First-principles data

crystal & symmetry & case & method & result \\
\hline
Pb$_2$HfTiO$_6$ & P4/mmm & - & HSE06 & theoretical direct band gap 2.835 eV \\
thiospinel Sc$_2$MnS$_4$ & - & +1.6% strain along [001], no Poisson relaxation & PW91 & magnetic moment per atom 0.71 μB per atom \\